Compound, Symmetry, Theory, Remark, Result, lab value
Na3AsS4, Pmn21, DFT (PBEsol), -, formation enthalpy -0.7 eV/atom, -
NbPS, "Immm, #71", r2SCAN meta-GGA, -, formation enthalpy -1.0 eV/atom, -
PdMoO4, "P42/m, #84", HSE06 hybrid DFT, -, theoretical VBM–CBM gap 2.9 eV, -
RbScTe2, "R-3m, #166", HSE06 hybrid DFT, -, theoretical minimum vertical gap between the valence and conduction bands 2.27 eV; theoretical band gap including spin-orbit coupling 1.27 eV, -
ErMgGa3, "Cmcm, #63", "a learned potential, quasi-harmonic to first order, on a structure that the potential relaxed and DFT didn't", -, "αc (300 K, MLIP) 17.7 ×10⁻⁶ K⁻¹", -
NaLi3S2, P4/nmm, the Bethe-Salpeter equation (on r2SCAN's bands), -, total oscillator strength of the lowest bright exciton 0.71 per nm³; oscillator strength of the first bright exciton along its strongest polarization direction 1.1 per nm³; lowest singlet exciton binding energy from the Bethe–Salpeter equation 0.434 eV; splitting between the lowest singlet and the lowest bright exciton 180 meV; energy difference ΔE between the first non-dark singlet state and the lowest singlet state 180 meV, -
NaMo2S4, "C2/m, #12", DFT (PBEsol), -, V/N 19 Å3/atom, -
thallium gallium diselenide (TlGaSe2), "I4/mcm, #140", r2SCAN+rVV10, -, theoretical VBM–CBM gap 0.7 eV, "TlGaSe2 (monoclinic, C2/c): band gap = 1.95 eV (indirect)"
RhIrO4, "P21/c, #14", r2SCAN meta-GGA, -, solar absorptivity of a planar surface 62 %; light transmittance τv of a layer of thickness 200 nm under daylight illumination 3 %, -
Y2Co2I, "P63/mmc, #194", r2SCAN+rVV10, -, solar absorptivity of a planar surface 56 %; Q_LSP (−ε′/ε″) at 633 nm 0.00; power reflection coefficient at 633 nm 42 %; light transmittance τv of a layer of thickness 10 nm under daylight illumination 34 %; polarised reflectance contrast ΔR at 633 nm 10 points, -
Sr3SnSeS3, R3m, "a calculation of effective masses (r2SCAN on HSE06's structure, without spin-orbit coupling)", -, direction-averaged hole mass 0.25 m₀; conduction-band density of states effective mass 0.78 m₀; m*e along the lightest axis 0.39 m₀; electron effective mass in the heaviest direction 0.59 m₀; splitting between the lowest and next conduction bands at the conduction band minimum 0.11 eV; valence-band DOS effective mass 0.23 m₀, -
Na6Mg2Bi3Sb4, "P4/nmm, #129", r2SCAN meta-GGA, -, theoretical density 5.16 g/cm³; formation energy with respect to competing phases 56 meV atom⁻¹; cohesive energy 2.23 eV/atom; DOS at the Fermi level 0.34 per eV per atom, -
Cs2PbI2Br2, "I4/mmm, #139", r2SCAN+rVV10, -, conduction-band density of states effective mass 0.74 m₀; m*e along the lightest axis 0.23 m₀; electron effective mass in the heaviest direction 3.27 m₀; splitting between the lowest and next conduction bands at the conduction band minimum 0.11 eV; valence-band DOS effective mass 1.03 m₀; minimum eigenvalue of the hole effective-mass tensor 0.26 m₀, -
NaAlSeS, "Pna21, #33", r2SCAN meta-GGA, -, V/N 25 Å3/atom, -
K3LiTi2O6, "C2/m, #12", HSE06 hybrid DFT, without LO-TO splitting, highest phonon wavenumber at q = 0 (without LO–TO splitting) 636 cm^-1, -
Sc2MgRe, "Fm-3m, #225", r2SCAN meta-GGA, -, theoretical VBM–CBM gap 0.0 eV, -